DFT results

With r2SCAN, we obtain for Be$_3$Li$_2$KP$_3$ in C2/m, No. 12 a calculated band gap of 1.23 eV.